Computed values

When HfPtVS6 (P312) is calculated with vdW-DF-C09, the electronic density of states near the Fermi level (within about 0.2 eV) is 0.397 states/eV per atom, the spin polarization near the Fermi level is 99.48 % and the maximum local spin moment is 1.121 μ_B. We ran DFT (LDA) on ordered CaAl0.5Ga0.5N (P4mm) (remark: doubtful: the k-mesh, or the interpolation on it, may be too coarse) and found that its electronic density of states near the Fermi level (within about 0.2 eV) is 0.145 states/eV per atom. We ran DFT (r2SCAN) on RuPt4NiAl4 (Amm2) and found that its electronic density of states near the Fermi level (within about 0.2 eV) is 0.414 states/eV per atom, its spin polarization near the Fermi level is -14.54 % and its maximum local spin moment is 0.567 μ_B. We ran DFT (r2SCAN) on MnPt4Li3 (Pmmm) and found that its electronic density of states near the Fermi level (within about 0.2 eV) is 0.347 states/eV per atom, its spin polarization near the Fermi level is -8.78 % and its maximum local spin moment is 4.160 μ_B.